Relaxed structures from a DFT study of NH3 adsorbed on Rh(211) precovered with 1.7 (Cp) per nm²

They can include metastable forms and reference structures, such as a clean host or a free molecule. Learned potentials proposed many of the starting structures, and made any amorphous part.

A slab (C15H18NRh120), relaxed in rev-vdW-DF2 with the first 60 atoms held:
154
Lattice="13.4753 0 0 -2.6951 13.2031 0 0 0 25" pbc="T T F"
Rh 6.738 0 6
Rh -0.27 1.32 6
Rh 6.199 2.641 6
Rh -0.808 3.961 6
Rh 5.66 5.281 6
Rh -1.347 6.601 6
Rh 5.121 7.922 6
Rh -1.887 9.242 6
Rh 4.582 10.562 6
Rh -2.426 11.883 6
Rh 2.156 0.44 6.778
Rh 8.624 1.76 6.778
Rh 1.617 3.081 6.778
Rh 8.085 4.401 6.778
Rh 1.078 5.721 6.778
Rh 7.546 7.042 6.778
Rh 0.539 8.362 6.778
Rh 7.007 9.682 6.778
Rh 0 11.002 6.778
Rh 6.468 12.323 6.778
Rh 11.05 0.88 7.556
Rh 4.043 2.2 7.556
Rh 10.511 3.521 7.556
Rh 3.504 4.841 7.556
Rh 9.972 6.161 7.556
Rh 2.965 7.482 7.556
Rh 9.433 8.802 7.556
Rh 2.426 10.122 7.556
Rh 8.894 11.443 7.556
Rh 1.887 12.763 7.556
Rh 0 0 8.334
Rh 6.468 1.32 8.334
Rh -0.539 2.641 8.334
Rh 5.929 3.961 8.334
Rh -1.078 5.281 8.334
Rh 5.39 6.601 8.334
Rh -1.617 7.922 8.334
Rh 4.851 9.242 8.334
Rh -2.156 10.562 8.334
Rh 4.312 11.883 8.334
Rh 8.894 0.44 9.112
Rh 1.887 1.76 9.112
Rh 8.355 3.081 9.112
Rh 1.347 4.401 9.112
Rh 7.816 5.721 9.112
Rh 0.808 7.042 9.112
Rh 7.277 8.362 9.112
Rh 0.27 9.682 9.112
Rh 6.738 11.002 9.112
Rh -0.269 12.323 9.112
Rh 4.312 0.88 9.89
Rh 10.78 2.2 9.89
Rh 3.773 3.521 9.89
Rh 10.241 4.841 9.89
Rh 3.234 6.161 9.89
Rh 9.702 7.482 9.89
Rh 2.695 8.802 9.89
Rh 9.163 10.122 9.89
Rh 2.156 11.443 9.89
Rh 8.624 12.763 9.89
Rh 6.732 0.002 10.637
Rh 4.56 10.563 10.641
Rh 13.185 1.319 10.674
Rh 6.182 2.643 10.66
Rh 12.652 3.959 10.658
Rh 5.65 5.278 10.66
Rh 12.114 6.596 10.662
Rh 5.102 7.908 10.657
Rh 11.566 9.239 10.674
Rh 11.03 11.88 10.688
Rh 2.113 0.441 11.402
Rh 8.594 1.765 11.398
Rh 1.586 3.085 11.414
Rh 8.07 4.412 11.412
Rh 1.065 5.705 11.413
Rh 7.536 7.026 11.416
Rh 0.521 8.349 11.388
Rh 6.98 9.662 11.402
Rh -0.042 10.992 11.399
Rh 6.44 12.319 11.396
Rh 11.055 0.887 12.18
Rh 4.037 2.22 12.187
Rh 10.511 3.542 12.194
Rh 3.502 4.843 12.187
Rh 9.976 6.161 12.192
Rh 2.968 7.463 12.209
Rh 9.449 8.785 12.206
Rh 2.422 10.111 12.174
Rh 8.899 11.435 12.168
Rh 1.866 12.768 12.159
Rh 6.444 1.322 13.017
Rh 12.926 2.657 13.037
Rh 5.934 3.969 13.029
Rh -1.072 5.288 13.039
Rh 5.388 6.585 13.03
Rh -1.605 7.915 13.027
Rh 4.836 9.237 12.984
Rh 4.289 11.892 13.024
Rh 13.447 0.015 13.242
Rh 11.313 10.524 13.252
Rh 8.832 0.434 13.695
Rh 1.896 1.759 13.669
Rh 8.328 3.045 13.676
Rh 0.796 7.064 13.684
Rh 7.216 8.365 13.687
Rh 0.303 9.659 13.692
Rh 6.652 10.996 13.689
Rh -0.287 12.312 13.723
Rh 1.293 4.395 13.834
Rh 7.751 5.708 13.835
Rh 4.292 0.844 14.399
Rh 10.7 2.167 14.404
Rh 8.994 10.131 14.419
Rh 2.116 11.453 14.393
Rh 8.468 12.721 14.423
Rh 3.729 3.489 14.468
Rh 10.175 4.798 14.469
Rh 3.174 6.156 14.475
Rh 9.63 7.47 14.465
Rh 2.706 8.835 14.463
C -1.995 10.763 15.474
C -1.346 12.103 15.483
C -2.469 13.079 15.471
H 0.399 0.905 15.808
H -1.427 9.891 15.816
C 1.449 4.398 15.996
C 7.911 5.734 15.999
H 4.83 8.621 15.997
C 10.097 10.931 15.981
C 9.801 12.386 15.981
N 3.96 9.135 16.189
H -0.536 12.268 16.22
C 2.521 3.413 16.271
H 0.412 4.187 16.282
C 8.976 4.744 16.277
H 6.873 5.526 16.287
C 2.051 5.721 16.278
C 8.522 7.055 16.276
H 4.197 10.131 16.252
H 2.314 2.383 16.562
H 8.758 3.715 16.566
C 3.738 4.113 16.571
C 10.198 5.439 16.57
C 3.447 5.547 16.572
H 1.449 6.584 16.568
C 9.917 6.874 16.565
H 7.933 7.925 16.573
H 9.752 10.309 16.822
H 9.238 12.828 16.817
H 11.075 5.003 17.049
H 10.569 7.609 17.04
H 4.616 3.679 17.051
H 4.09 6.271 17.076
H 3.56 8.823 17.078

A slab (C15H18NRh120), relaxed in rev-vdW-DF2 with the first 60 atoms held:
154
Lattice="13.4753 0 0 -2.6951 13.2031 0 0 0 25" pbc="T T F"
Rh 6.738 0 6
Rh -0.27 1.32 6
Rh 6.199 2.641 6
Rh -0.808 3.961 6
Rh 5.66 5.281 6
Rh -1.347 6.601 6
Rh 5.121 7.922 6
Rh -1.887 9.242 6
Rh 4.582 10.562 6
Rh -2.426 11.883 6
Rh 2.156 0.44 6.778
Rh 8.624 1.76 6.778
Rh 1.617 3.081 6.778
Rh 8.085 4.401 6.778
Rh 1.078 5.721 6.778
Rh 7.546 7.042 6.778
Rh 0.539 8.362 6.778
Rh 7.007 9.682 6.778
Rh 0 11.002 6.778
Rh 6.468 12.323 6.778
Rh 11.05 0.88 7.556
Rh 4.043 2.2 7.556
Rh 10.511 3.521 7.556
Rh 3.504 4.841 7.556
Rh 9.972 6.161 7.556
Rh 2.965 7.482 7.556
Rh 9.433 8.802 7.556
Rh 2.426 10.122 7.556
Rh 8.894 11.443 7.556
Rh 1.887 12.763 7.556
Rh 0 0 8.334
Rh 6.468 1.32 8.334
Rh -0.539 2.641 8.334
Rh 5.929 3.961 8.334
Rh -1.078 5.281 8.334
Rh 5.39 6.601 8.334
Rh -1.617 7.922 8.334
Rh 4.851 9.242 8.334
Rh -2.156 10.562 8.334
Rh 4.312 11.883 8.334
Rh 8.894 0.44 9.112
Rh 1.887 1.76 9.112
Rh 8.355 3.081 9.112
Rh 1.347 4.401 9.112
Rh 7.816 5.721 9.112
Rh 0.808 7.042 9.112
Rh 7.277 8.362 9.112
Rh 0.27 9.682 9.112
Rh 6.738 11.002 9.112
Rh -0.269 12.323 9.112
Rh 4.312 0.88 9.89
Rh 10.78 2.2 9.89
Rh 3.773 3.521 9.89
Rh 10.241 4.841 9.89
Rh 3.234 6.161 9.89
Rh 9.702 7.482 9.89
Rh 2.695 8.802 9.89
Rh 9.163 10.122 9.89
Rh 2.156 11.443 9.89
Rh 8.624 12.763 9.89
Rh 13.196 1.316 10.66
Rh 6.182 2.632 10.662
Rh 12.646 3.956 10.658
Rh 5.639 5.279 10.655
Rh 12.107 6.598 10.658
Rh 5.104 7.923 10.657
Rh 11.573 9.243 10.665
Rh 4.568 10.561 10.669
Rh 11.035 11.879 10.666
Rh 4.032 13.2 10.662
Rh 2.139 0.421 11.418
Rh 8.616 1.734 11.42
Rh 1.596 3.068 11.396
Rh 8.056 4.393 11.397
Rh 1.049 5.715 11.393
Rh 7.518 7.052 11.415
Rh 0.521 8.366 11.394
Rh 6.987 9.678 11.424
Rh -0.018 11.011 11.413
Rh 6.455 12.327 11.428
Rh 11.056 0.879 12.187
Rh 4.045 2.184 12.196
Rh 10.511 3.504 12.191
Rh 3.495 4.842 12.193
Rh 9.969 6.174 12.19
Rh 2.961 7.477 12.197
Rh 9.435 8.806 12.191
Rh 2.428 10.14 12.199
Rh 8.896 11.44 12.217
Rh 1.888 12.763 12.193
Rh 0.002 -0.001 13.033
Rh 6.464 1.317 13.021
Rh 12.934 2.641 13.034
Rh 5.911 3.957 13.03
Rh 12.393 5.282 13.043
Rh 5.383 6.602 13.024
Rh -1.613 7.921 13.031
Rh 4.845 9.242 13.04
Rh -2.156 10.562 13.04
Rh 4.304 11.893 13.027
Rh 1.853 1.783 13.679
Rh 8.315 3.103 13.667
Rh 1.323 4.404 13.696
Rh 7.789 5.691 13.671
Rh 0.788 7.029 13.694
Rh 0.252 9.649 13.677
Rh 6.71 11 13.67
Rh 7.22 8.331 13.821
Rh -0.32 12.309 13.825
Rh 8.835 0.443 13.897
Rh 3.701 3.517 14.398
Rh 10.183 4.832 14.394
Rh 2.63 8.774 14.403
Rh 8.616 12.776 14.445
Rh 4.24 0.89 14.478
Rh 10.726 2.235 14.473
Rh 3.21 6.158 14.46
Rh 9.647 7.438 14.463
Rh 9.09 10.097 14.475
Rh 2.098 11.405 14.48
C 8.51 1.138 15.983
C 7.368 8.286 15.98
C -0.195 12.332 15.987
C 6.316 13.001 16.032
H 7.46 1.413 16.087
H 5.688 12.12 16.178
C 3.092 0.456 16.271
C 9.623 2.052 16.31
C 8.464 7.331 16.268
H 6.335 8.053 16.265
C 7.93 9.623 16.258
C 0.878 11.353 16.275
H -1.235 12.116 16.256
C 7.759 13.043 16.351
C 10.801 1.254 16.515
H 7.295 10.458 16.549
C 4.484 0.291 16.579
H 2.485 1.317 16.553
N 3.576 6.178 16.58
H 8.281 6.295 16.556
C 9.657 8.07 16.572
C 9.326 9.495 16.572
H 0.667 10.322 16.561
C 2.089 12.062 16.58
H 9.458 3.04 16.743
H 4.439 5.665 16.781
H 3.675 7.141 16.914
H 11.703 1.59 17.025
H 10.553 7.663 17.041
H 8.23 12.281 16.98
H 5.112 1.032 17.076
H 2.805 5.733 17.085
H 9.941 10.249 17.065
H 2.965 11.636 17.071

A slab (C15H18NRh120), relaxed in rev-vdW-DF2 with the first 60 atoms held:
154
Lattice="13.4753 0 0 -2.6951 13.2031 0 0 0 25" pbc="T T F"
Rh 6.738 0 6
Rh -0.27 1.32 6
Rh 6.199 2.641 6
Rh -0.808 3.961 6
Rh 5.66 5.281 6
Rh -1.347 6.601 6
Rh 5.121 7.922 6
Rh -1.887 9.242 6
Rh 4.582 10.562 6
Rh -2.426 11.883 6
Rh 2.156 0.44 6.778
Rh 8.624 1.76 6.778
Rh 1.617 3.081 6.778
Rh 8.085 4.401 6.778
Rh 1.078 5.721 6.778
Rh 7.546 7.042 6.778
Rh 0.539 8.362 6.778
Rh 7.007 9.682 6.778
Rh 0 11.002 6.778
Rh 6.468 12.323 6.778
Rh 11.05 0.88 7.556
Rh 4.043 2.2 7.556
Rh 10.511 3.521 7.556
Rh 3.504 4.841 7.556
Rh 9.972 6.161 7.556
Rh 2.965 7.482 7.556
Rh 9.433 8.802 7.556
Rh 2.426 10.122 7.556
Rh 8.894 11.443 7.556
Rh 1.887 12.763 7.556
Rh 0 0 8.334
Rh 6.468 1.32 8.334
Rh -0.539 2.641 8.334
Rh 5.929 3.961 8.334
Rh -1.078 5.281 8.334
Rh 5.39 6.601 8.334
Rh -1.617 7.922 8.334
Rh 4.851 9.242 8.334
Rh -2.156 10.562 8.334
Rh 4.312 11.883 8.334
Rh 8.894 0.44 9.112
Rh 1.887 1.76 9.112
Rh 8.355 3.081 9.112
Rh 1.347 4.401 9.112
Rh 7.816 5.721 9.112
Rh 0.808 7.042 9.112
Rh 7.277 8.362 9.112
Rh 0.27 9.682 9.112
Rh 6.738 11.002 9.112
Rh -0.269 12.323 9.112
Rh 4.312 0.88 9.89
Rh 10.78 2.2 9.89
Rh 3.773 3.521 9.89
Rh 10.241 4.841 9.89
Rh 3.234 6.161 9.89
Rh 9.702 7.482 9.89
Rh 2.695 8.802 9.89
Rh 9.163 10.122 9.89
Rh 2.156 11.443 9.89
Rh 8.624 12.763 9.89
Rh 6.178 2.632 10.642
Rh 5.651 5.286 10.634
Rh 13.182 1.318 10.674
Rh 12.648 3.958 10.688
Rh 12.107 6.6 10.674
Rh 5.104 7.925 10.659
Rh 11.573 9.24 10.66
Rh 4.572 10.561 10.662
Rh 11.036 11.877 10.661
Rh 4.026 13.193 10.661
Rh 2.135 0.43 11.388
Rh 8.599 1.74 11.401
Rh 1.577 3.074 11.399
Rh 8.053 4.396 11.399
Rh 1.036 5.72 11.405
Rh 7.516 7.046 11.398
Rh 0.508 8.365 11.414
Rh 6.992 9.694 11.412
Rh -0.015 10.984 11.41
Rh 6.458 12.309 11.415
Rh 11.065 0.865 12.206
Rh 4.034 2.201 12.177
Rh 10.516 3.514 12.168
Rh 3.487 4.843 12.176
Rh 9.979 6.167 12.181
Rh 2.958 7.498 12.188
Rh 9.431 8.822 12.195
Rh 2.425 10.122 12.186
Rh 8.899 11.444 12.192
Rh 1.888 12.741 12.19
Rh 6.45 1.312 13.028
Rh 5.908 3.967 12.982
Rh 5.367 6.606 13.022
Rh 11.847 7.938 13.038
Rh 4.855 9.248 13.03
Rh -2.153 10.569 13.042
Rh 4.305 11.868 13.025
Rh -2.688 13.196 13.021
Rh 12.375 5.294 13.242
Rh 12.933 2.604 13.256
Rh 8.831 0.445 13.685
Rh 1.914 1.745 13.691
Rh 8.269 3.076 13.691
Rh 1.348 4.385 13.725
Rh 7.756 5.715 13.697
Rh 0.815 7.043 13.671
Rh 7.248 8.324 13.677
Rh -0.295 12.341 13.678
Rh 0.218 9.678 13.83
Rh 6.672 10.988 13.826
Rh 4.264 0.876 14.399
Rh 10.614 2.211 14.42
Rh 10.087 4.8 14.425
Rh 3.204 6.145 14.399
Rh 9.622 7.45 14.405
Rh 3.809 3.531 14.467
Rh 2.65 8.78 14.471
Rh 9.093 10.08 14.471
Rh 2.09 11.455 14.473
Rh 8.546 12.751 14.464
C -0.369 2.842 15.475
C 0.282 4.181 15.483
C -0.841 5.158 15.466
H 0.197 1.969 15.819
H -0.667 6.187 15.804
C 11.722 3.012 15.978
H 5.966 3.28 15.953
C 11.427 4.467 15.977
C 0.366 9.695 15.994
C 6.809 11.012 15.988
N 5.077 3.74 16.192
H 1.092 4.348 16.22
H 5.273 4.734 16.347
C 1.444 8.719 16.275
H -0.672 9.476 16.273
C 7.88 10.03 16.273
H 5.771 10.8 16.265
C 0.956 11.023 16.275
C 7.408 12.338 16.265
H 9.501 -0.001 16.55
H 1.242 7.689 16.571
H 7.668 8.999 16.562
C 2.654 9.431 16.573
C 9.094 10.734 16.573
C 2.351 10.862 16.574
H 0.35 11.884 16.56
C 8.802 12.168 16.566
H 11.375 2.391 16.819
H 10.868 4.91 16.815
H 4.7 3.325 17.048
H 9.443 12.907 17.049
H 3.536 9.006 17.053
H 9.972 10.306 17.058
H 2.986 11.608 17.054

A slab (C15H18NRh120), relaxed in rev-vdW-DF2 with the first 60 atoms held:
154
Lattice="13.4753 0 0 -2.6951 13.2031 0 0 0 25" pbc="T T F"
Rh 6.738 0 6
Rh -0.27 1.32 6
Rh 6.199 2.641 6
Rh -0.808 3.961 6
Rh 5.66 5.281 6
Rh -1.347 6.601 6
Rh 5.121 7.922 6
Rh -1.887 9.242 6
Rh 4.582 10.562 6
Rh -2.426 11.883 6
Rh 2.156 0.44 6.778
Rh 8.624 1.76 6.778
Rh 1.617 3.081 6.778
Rh 8.085 4.401 6.778
Rh 1.078 5.721 6.778
Rh 7.546 7.042 6.778
Rh 0.539 8.362 6.778
Rh 7.007 9.682 6.778
Rh 0 11.002 6.778
Rh 6.468 12.323 6.778
Rh 11.05 0.88 7.556
Rh 4.043 2.2 7.556
Rh 10.511 3.521 7.556
Rh 3.504 4.841 7.556
Rh 9.972 6.161 7.556
Rh 2.965 7.482 7.556
Rh 9.433 8.802 7.556
Rh 2.426 10.122 7.556
Rh 8.894 11.443 7.556
Rh 1.887 12.763 7.556
Rh 0 0 8.334
Rh 6.468 1.32 8.334
Rh -0.539 2.641 8.334
Rh 5.929 3.961 8.334
Rh -1.078 5.281 8.334
Rh 5.39 6.601 8.334
Rh -1.617 7.922 8.334
Rh 4.851 9.242 8.334
Rh -2.156 10.562 8.334
Rh 4.312 11.883 8.334
Rh 8.894 0.44 9.112
Rh 1.887 1.76 9.112
Rh 8.355 3.081 9.112
Rh 1.347 4.401 9.112
Rh 7.816 5.721 9.112
Rh 0.808 7.042 9.112
Rh 7.277 8.362 9.112
Rh 0.27 9.682 9.112
Rh 6.738 11.002 9.112
Rh -0.269 12.323 9.112
Rh 4.312 0.88 9.89
Rh 10.78 2.2 9.89
Rh 3.773 3.521 9.89
Rh 10.241 4.841 9.89
Rh 3.234 6.161 9.89
Rh 9.702 7.482 9.89
Rh 2.695 8.802 9.89
Rh 9.163 10.122 9.89
Rh 2.156 11.443 9.89
Rh 8.624 12.763 9.89
Rh 5.638 5.285 10.65
Rh 13.192 1.32 10.655
Rh 6.181 2.629 10.65
Rh 12.644 3.956 10.659
Rh 12.108 6.602 10.663
Rh 5.107 7.924 10.661
Rh 11.576 9.241 10.664
Rh 4.572 10.56 10.67
Rh 11.035 11.875 10.667
Rh 4.029 13.197 10.659
Rh 2.134 0.426 11.4
Rh 8.604 1.728 11.429
Rh 1.594 3.077 11.389
Rh 8.052 4.394 11.401
Rh 1.046 5.724 11.399
Rh 7.519 7.052 11.415
Rh 0.523 8.371 11.415
Rh 6.999 9.679 11.42
Rh -0.012 10.987 11.414
Rh 6.454 12.325 11.426
Rh 11.05 0.877 12.183
Rh 4.038 2.198 12.188
Rh 10.508 3.503 12.192
Rh 3.496 4.842 12.185
Rh 9.972 6.173 12.192
Rh 2.963 7.502 12.195
Rh 9.434 8.805 12.191
Rh 2.431 10.124 12.197
Rh 8.901 11.442 12.218
Rh 1.892 12.745 12.196
Rh -0.001 0.011 13.024
Rh 6.456 1.313 13.027
Rh -0.537 2.635 13.042
Rh 5.907 3.96 12.996
Rh 12.39 5.274 13.034
Rh 5.376 6.609 13.042
Rh -1.613 7.929 13.033
Rh 4.853 9.244 13.034
Rh -2.154 10.564 13.039
Rh 4.307 11.884 13.027
Rh 1.871 1.775 13.697
Rh 8.311 3.104 13.669
Rh 1.334 4.384 13.696
Rh 7.786 5.69 13.675
Rh 0.787 7.006 13.678
Rh 6.716 11.001 13.668
Rh -0.301 12.349 13.681
Rh 7.218 8.329 13.826
Rh 0.218 9.672 13.825
Rh 8.832 0.441 13.9
Rh 4.239 0.882 14.405
Rh 10.18 4.83 14.395
Rh 3.164 6.132 14.401
Rh 8.624 12.778 14.441
Rh 10.722 2.234 14.473
Rh 3.765 3.519 14.467
Rh 9.648 7.438 14.466
Rh 2.635 8.763 14.477
Rh 9.093 10.094 14.475
Rh 2.086 11.455 14.478
C 8.522 1.108 15.989
H 5.815 4.115 15.953
C 7.373 8.28 15.987
C 0.345 9.697 15.988
C 6.339 12.975 16.036
H 7.469 1.366 16.104
H 5.717 12.089 16.18
C 9.63 2.031 16.314
N 4.888 3.809 16.279
C 8.476 7.334 16.276
H 6.341 8.04 16.266
C 1.415 8.714 16.273
H -0.695 9.483 16.26
C 7.929 9.621 16.259
C 0.94 11.022 16.273
C 7.781 13.029 16.352
C 10.813 1.241 16.514
H 7.291 10.454 16.546
H 8.3 6.298 16.57
H 1.201 7.684 16.559
C 9.666 8.079 16.574
C 2.628 9.419 16.578
C 9.327 9.502 16.571
C 2.333 10.852 16.578
H 0.337 11.885 16.559
H 4.991 2.94 16.811
H 9.461 3.017 16.751
H 4.489 4.534 16.88
H 11.717 1.583 17.017
H 10.562 7.676 17.048
H 8.262 12.268 16.973
H 3.504 8.991 17.066
H 9.937 10.262 17.062
H 2.967 11.591 17.07
